First-principles data

## Sn-O scission by H3PO4(aq) in Sn(OH)3-OSn(OH)2CH3 (Sn-oxo resist cluster model), 3 further explicit waters, etchant at 1 mol/L, a path on which the metal first binds the new group
PBE0-D3(BJ)/SMD//B3LYP-D4 results
remark: this method missed its lab check; no saddle was found, so a constrained structure stands in for it; in ωB97M-V/SMD it lies below a neighboring minimum, so is no barrier from that side; includes the metal's uptake of water; the metal may hold too few waters; forms with a further bridge, which can be much lower, were left out
Gibbs energy of the Sn–O cleavage transition state (TS2) at 25 °C measured from the reactants at infinite separation: -34.5 kJ mol⁻¹

## Zr-N bond-breaking reaction in wet etching of an oxidized zirconium nitride surface (modeled as the cluster Zr(OH)3-NHZr(OH)3) by aqueous H3PO4, 3 further explicit waters, etchant at 1 mol/L, a path on which the metal first binds the new group
PBE0-D3(BJ)/SMD//B3LYP-D4 results
remark: this method missed its lab check; no saddle was found, so a constrained structure stands in for it; includes the metal's uptake of water; the metal may hold too few waters; forms with a further bridge, which can be much lower, were left out
Gibbs energy of the Zr–N cleavage transition state (TS2) at 25 °C measured from the reactants at infinite separation: -117.8 kJ mol⁻¹

## neutral Si–O bond hydrolysis in SiF3–OSiH3 (SiO2 cluster model) in water, 3 further explicit waters, in pure water, associative path
DLPNO-CCSD(T)/CBS//B3LYP-D4 plus ωB97M-V/SMD solvation results
remark: this method missed its lab check; in ωB97M-V/SMD it lies below a neighboring minimum, so is no barrier from that side
Gibbs energy ΔG of transition state 2 (transfer of hydrogen) relative to the infinitely separated reactants at 25 °C: 21.4 kJ mol⁻¹

## aqueous Si–N bond cleavage by HF2⁻ at a Si(NH2)-NH corner site of the Si4(NH)6 cage model of silicon nitride (other corners H-terminated), 3 further explicit waters, etchant at 1 mol/L, associative path
ωB97M-V/SMD//B3LYP-D4 results
remark: this method missed its lab check; in ωB97M-V/SMD it lies below a neighboring minimum, so is no barrier from that side
Gibbs energy of the Si–N cleavage transition state (TS2) at 25 °C measured from the reactants at infinite separation: -15.9 kJ mol⁻¹

## aqueous Si-O scission with H2SO4 as the etching species (Si(OSiH3)F2-OSiH3 cluster for SiO2), 3 further explicit waters, etchant at 1 mol/L, its parts already together, associative path
r²SCAN-D4/SMD//B3LYP-D4 results
remark: this method missed its lab check; in ωB97M-V/SMD it lies below a neighboring minimum, so is no barrier from that side
Gibbs energy ΔG of transition state 2 (transfer of hydrogen) relative to the infinitely separated reactants at 25 °C: 62.4 kJ mol⁻¹
Gibbs free energy of TS3 (Si-O bond cleavage and H transfer) relative to the separated reactants at 25 °C: 64.7 kJ mol⁻¹

## Si–Si bond-breaking reaction in H2O solution between the OH⁻ anion and an edge SiHF-Si unit of the H-saturated Si10 cage representing a silicon (100) facet, 3 further explicit waters, etchant at 1 mol/L, associative path
r²SCAN-D4/SMD//B3LYP-D4 results
remark: this method missed its lab check; no saddle was found, so a constrained structure stands in for it
relative Gibbs energy of TS2 (Si-Si cleavage, 25 °C, separated reactants = 0): -12.0 kJ mol⁻¹

## P–O scission by HF(aq) in PO(OH)2-OPO(OH)2 (PSG cluster model), 3 further explicit waters, etchant at 1 mol/L, associative path
r²SCAN-D4/SMD//B3LYP-D4 results
remark: this method missed its lab check; in ωB97M-V/SMD it lies below a neighboring minimum, so is no barrier from that side
Gibbs energy ΔG of transition state 2 (transfer of hydrogen) relative to the infinitely separated reactants at 25 °C: 19.1 kJ mol⁻¹

## Si–O bond cleavage in the silicon oxynitride cluster model Si(NH2)(OH)2-OSiH3 by H3PO4 in aqueous solution, 3 further explicit waters, etchant at 1 mol/L, associative path
PBE0-D3(BJ)/SMD//B3LYP-D4 results
remark: this method missed its lab check; in ωB97M-V/SMD it lies below a neighboring minimum, so is no barrier from that side
Gibbs energy ΔG of transition state 2 (transfer of hydrogen) relative to the infinitely separated reactants at 25 °C: 16.5 kJ mol⁻¹